Computed values

At the transition-state theory on r2SCAN+rVV10 level, the reaction HfCp(OMe)3 → Hf(C5H5)(OMe)2* + OMe* (HfCp(OMe)3 = (cyclopentadienyl)trimethoxohafnium) at a full inhibitor layer of (dimethylamino)trimethylsilane (bound by SiMe3(NMe2) → SiC5H14N* + ½ H2; 1.9 per nm²) on Ru (0001), bare (1.57 nm² cell, gas at 10 Pa) (remark: not checked against measurements; from a constrained structure, not a true saddle; the inhibitors move aside, over an unknown barrier; with estimated vibrations) shows a log10 of the first-order pre-exponential factor for reaction of the adsorbed species in s⁻¹ at 250 °C of 9.1 and a log10(k/s⁻¹) from the adsorbed state at 250 °C of 11.0. At the DFT (r2SCAN) level, interstitial B at the metastable form of the coincidence interface of IrAl(110) with O-terminated α-quartz SiO2(0001) (most stable interstitial site, one solute atom per 1.27 nm², matched at 10:6 surface cells, rotated by 0°, SiO2 strained by 1.4% and -0.6%) (remark: not checked against measurements; an idealized interface, with no sites tried inside the SiO2; the partner has distorted; the clean interface may be only metastable; the host has moments that may be an artifact) shows a segregation energy from the IrAl lattice interior, interstitial reference site (negative = stable segregation) of -5.73 eV. According to r2SCAN+rVV10//rev-vdW-DF2, the reaction tmeda* → CH3N(CH3)CH2CHN(CH3)CH3* + H* on Ni(111) (tmeda: tetramethylethylenediamine) (remark: the same calculation in rev-vdW-DF2 missed its lab check) has an activation energy from the adsorbed reactant of 0.75 eV and an ETS relative to the gas-phase reactant of -1.17 eV. According to hybrid DFT (HSE06), polar orthorhombic (Pca21) HfO2 with Ta on 6.25% of the cation sites and N on 3.12% of the anion sites (stress-free, one quasi-random Hf30Ta2O62N2 cell) (remark: not checked against measurements) has an orientationally averaged ε∞ of 4.56. At the ωB97M-V//r2SCAN+rVV10 level, (2,4-dimethylpentadienyl)(ethylcyclopentadienyl)ruthenium adsorbed on a-Si3N4 surface bearing 4.3 NH2 groups and 4.3 NH groups per nm² (1.16 nm² cell) (remark: not checked against measurements; one patch of a glass that a learned potential made; the slab has a lower form) shows an energy of molecular adsorption, with negative values meaning bound of -1.10 eV. At the PBEsol ΔSCF on r2SCAN+rVV10 geometries level, a Mo atom (in F4Mo; bonded to 4 F, and to Mo of the surface) of reacted MoF6 (split into F4Mo (on Mo) and 2 × F (on Mo)) on bare Mo(110) (coverage 0.89 per nm²) (remark: its lab check passed, but had no case like this; other products may be lower; less sure for a transition metal in a compound) shows an EB(Mo 3d5/2) (EF = 0, calibrated to one experimental line) of 228.90 eV and a XPS chemical shift of Mo 3d5/2 from the substrate component of 1.00 eV. According to DD-r2SCAN, Li on Al's site next to Ti on Al's site in wurtzite AlN (P63mc) (in its lowest form at each charge) (remark: its two charges lie on unlike sites or axes; not checked against measurements) has a charge-state transition level (0/-) referenced to the VBM of 1.86 eV, a pressure coefficient of the (0/-1) transition level relative to the valence band maximum of -5 meV/GPa and a pressure dependence of the (0/-1) level depth below EC, d(EC − ET)/dP of 49 meV/GPa. At the r2SCAN+rVV10 level, wurtzite AlN with In on 16.7% of the cation sites ((0001) film at +3% biaxial strain, one quasi-random Al40In8N48 cell) (remark: not checked against measurements) shows a static k value perpendicular to the c-axis at fixed strain of 9.07 and a static dielectric constant along c at fixed strain of 10.46. At the r2SCAN+rVV10 level, the reaction Si-H* + PCl3 → Si-PCl2* + HCl on H-terminated Si(110) (one H per top-layer Si atom) (1.25 nm² cell) (remark: not checked against measurements) shows a reaction energy from the separated reactants to the adsorbed products of -0.26 eV, an overall reaction energy, separated reactants to separated products of 0.00 eV and a desorption energy of the gaseous by-product of 0.26 eV. At the LDA on r2SCAN+rVV10 geometries level, a slab model of the orthorhombic Pca21 HfO2 (100) surface (free-standing, 6 cation layers) (polar axis c, 1×2 cell, bare, doped with 2 La for Hf and 1 O vacancy per 51 Å² cell, dopants in the middle layers) (remark: not checked against measurements; the doped film is only metastable) shows a ΔE_sol(La) (hex. La2O3 in, monoclinic HfO2 out) of 0.876 eV per La and an absolute change on doping in the vacuum-level difference between the two faces of 0.73 eV. According to rev-vdW-DF2, the reaction Co(iPr-dad)* → Co* + iPr-dad* on Si-terminated CoSi2(111) (iPr-dad: 1,4-diisopropyl-1,4-diazabutadiene) (remark: the saddle has no imaginary mode on a rigid slab; the surface itself rearranges; a much lower path may exist; DFT didn't follow the whole path) has a r(Co···N) of the scissile bond in the transition structure of 2.06 Å, a net adsorbate charge at the transition state from Bader analysis of -1.45 e and a zero-point energy correction to the forward activation energy of -0.03 eV. At the r2SCAN+rVV10 level, an M-phase (P21/c) Hf0.5Zr0.5O2 (011) film with 12 layers of metal ions and vacuum on both sides (Hf and Zr in alternate planes, bare) (remark: not checked against measurements) shows a layer-averaged cation Bader charge (cation layer 1 from the surface, mean of top and bottom) of 2.58 e, a layer-averaged cation Bader charge (cation layer 2 from the surface, mean of top and bottom) of 2.65 e, a layer-averaged cation Bader charge (cation layer 3 from the surface, mean of top and bottom) of 2.66 e, a layer-averaged cation Bader charge (cation layer 4 from the surface, mean of top and bottom) of 2.66 e, a layer-averaged cation Bader charge (cation layer 5 from the surface, mean of top and bottom) of 2.66 e and a layer-averaged cation Bader charge (cation layer 6 from the surface, mean of top and bottom) of 2.66 e. At the r2SCAN+rVV10 level, polar orthorhombic (Pca21) Hf0.5Zr0.5O2 with In on 12.5% of the cation sites and Ta on 12.5% of the cation sites (stress-free, one quasi-random Hf12Zr12In4Ta4O64 cell, uniform polarization reversal with the polar and spacer layers swapping roles) shows a mean displacement of the anion sublattice relative to the cation sublattice of 0.571 Å and an effective anion charge averaged over the switching path of -1.95 e. According to DFT (r2SCAN), LuIr3B2 (P6/mmm) (remark: not checked against measurements; the lattice has imaginary phonons at 295 K in one or more functionals) has a Fermi surface area (both spin channels included) of 19.6 Å⁻², a vF (Fermi-surface average) of 6.16 ×10⁵ m/s and a DOS at EF of 0.291 states/(eV atom). According to hybrid DFT (HSE06), wurtzite GaN with Ca on 12.5% of the cation sites and Sn on 12.5% of the cation sites (stress-free, one quasi-random Ga36Ca6Sn6N48 cell) (remark: not checked against measurements) has an a-axis lattice constant of 3.302 Å and a c-axis length of 5.303 Å. According to PBE0-D3(BJ)/SMD//B3LYP-D4 with no outer waters, the aqueous conversion of [In(CH3N5)(OH)2(H2O)3]⁺ (distorted octahedral, singlet, ligand bound by 1 ring N, protonated at ring N) to [In(CH2N5)(OH)(H2O)5]⁺ (pentagonal bipyramidal, singlet, ligand bound by 1 ring N) (balanced by liquid water; ligand, in any protonation state: 5-aminotetrazolate) (remark: not checked against measurements) has a ΔG°(25 °C) of 18.4 kJ mol⁻¹.